First-principles data

monoclinic neodymium dititanate (P2_1) / r2SCAN with the gap of HSE06, with independent particles / film's extinction coefficient k at 193 nm 1.25 / film's refractive index n at 193 nm 2.33
PrRu2Si2 (I4/mmm) / r2SCAN, with independent particles / film's extinction coefficient k at 193 nm 1.76 / film's refractive index n at 193 nm 2.25 / thickness for an optical density of 3 at 193 nm 59 nm